LaSi3N5 in No. 19, free holes by r²SCAN with spin–orbit coupling -> thermopower S with 1e+18 carriers/cm³ at 900 K 783 μV/K, thermopower S with 1e+19 carriers/cm³ at 900 K 584 μV/K, thermopower S with 1e+20 carriers/cm³ at 900 K 386 μV/K, thermopower S with 1e+21 carriers/cm³ at 900 K 188 μV/K
YBiMg2O6 in No. 146, free holes by r²SCAN with spin–orbit coupling (remark: The holes are so heavy that they may hop rather than move in bands, which the calculation assumes) -> thermopower S with 1e+18 carriers/cm³ at 900 K 911 μV/K, thermopower S with 1e+19 carriers/cm³ at 900 K 713 μV/K, thermopower S with 1e+20 carriers/cm³ at 900 K 514 μV/K, thermopower S with 1e+21 carriers/cm³ at 900 K 316 μV/K
Zn2SiO4 in No. 122, n-type conduction by r²SCAN with spin–orbit coupling -> thermopower S with 1e+18 carriers/cm³ at 900 K -505 μV/K, thermopower S with 1e+19 carriers/cm³ at 900 K -309 μV/K, thermopower S with 1e+20 carriers/cm³ at 900 K -133 μV/K
SnSe3 in No. 11, free holes by r²SCAN with spin–orbit coupling (remark: The undoped crystal's own electrons and holes change the coefficient by 10 μV/K or more up to 10²⁰ per cm³ at 300 K, up to 10²⁰ at 600 K and up to 10²¹ at 900 K, and the second set's often at heavier doping and lower temperature too. Those values hang on the overlap, and on giving electrons and holes the same relaxation time. r2SCAN can close a real gap. HSE06 gives these bands no gap) -> thermopower S with 1e+18 carriers/cm³ at 900 K 18 μV/K, thermopower S with 1e+19 carriers/cm³ at 900 K 18 μV/K, thermopower S with 1e+20 carriers/cm³ at 900 K 23 μV/K, thermopower S with 1e+21 carriers/cm³ at 900 K 37 μV/K
Bi2OF4 in No. 15, n-type conduction by r²SCAN with spin–orbit coupling -> thermopower S with 1e+18 carriers/cm³ at 900 K -746 μV/K, thermopower S with 1e+19 carriers/cm³ at 900 K -547 μV/K, thermopower S with 1e+20 carriers/cm³ at 900 K -350 μV/K, thermopower S with 1e+21 carriers/cm³ at 900 K -156 μV/K
AgPSe3F6 in C2/m, holes by HSE06 with spin–orbit coupling -> thermopower S with 1e+18 carriers/cm³ at 900 K 781 μV/K, thermopower S with 1e+19 carriers/cm³ at 900 K 583 μV/K, thermopower S with 1e+20 carriers/cm³ at 900 K 385 μV/K, thermopower S with 1e+21 carriers/cm³ at 900 K 195 μV/K
Ba2NdBiO6 in C2/m, holes by r²SCAN with spin–orbit coupling -> thermopower S with 1e+18 carriers/cm³ at 900 K 891 μV/K, thermopower S with 1e+19 carriers/cm³ at 900 K 693 μV/K, thermopower S with 1e+20 carriers/cm³ at 900 K 495 μV/K, thermopower S with 1e+21 carriers/cm³ at 900 K 299 μV/K
Zn(NO3)2·2H2O in No. 14, n-type conduction by HSE06 with spin–orbit coupling (remark: The electrons are so heavy that they may hop rather than move in bands, which the calculation assumes) -> thermopower S with 1e+18 carriers/cm³ at 900 K -821 μV/K, thermopower S with 1e+19 carriers/cm³ at 900 K -622 μV/K, thermopower S with 1e+20 carriers/cm³ at 900 K -424 μV/K, thermopower S with 1e+21 carriers/cm³ at 900 K -223 μV/K
Ba2MgC6O6N6 in No. 148, free holes by HSE06 with spin–orbit coupling (remark: The holes are so heavy that they may hop rather than move in bands, which the calculation assumes) -> thermopower S with 1e+18 carriers/cm³ at 900 K 846 μV/K, thermopower S with 1e+19 carriers/cm³ at 900 K 648 μV/K, thermopower S with 1e+20 carriers/cm³ at 900 K 450 μV/K, thermopower S with 1e+21 carriers/cm³ at 900 K 250 μV/K
AgGeSiP3 in No. 8, free holes by HSE06 with spin–orbit coupling -> thermopower S with 1e+18 carriers/cm³ at 900 K -79 μV/K, thermopower S with 1e+19 carriers/cm³ at 900 K 24 μV/K, thermopower S with 1e+20 carriers/cm³ at 900 K 211 μV/K, thermopower S with 1e+21 carriers/cm³ at 900 K 69 μV/K
Bi2MgTe4 in No. 166, free holes by HSE06 with spin–orbit coupling -> thermopower S with 1e+18 carriers/cm³ at 900 K -52 μV/K, thermopower S with 1e+19 carriers/cm³ at 900 K 155 μV/K, thermopower S with 1e+20 carriers/cm³ at 900 K 244 μV/K, thermopower S with 1e+21 carriers/cm³ at 900 K 137 μV/K
KAsF6 in No. 148, free holes by HSE06 with spin–orbit coupling (remark: The holes are so heavy that they may hop rather than move in bands, which the calculation assumes) -> thermopower S with 1e+18 carriers/cm³ at 900 K 916 μV/K, thermopower S with 1e+19 carriers/cm³ at 900 K 718 μV/K, thermopower S with 1e+20 carriers/cm³ at 900 K 520 μV/K, thermopower S with 1e+21 carriers/cm³ at 900 K 322 μV/K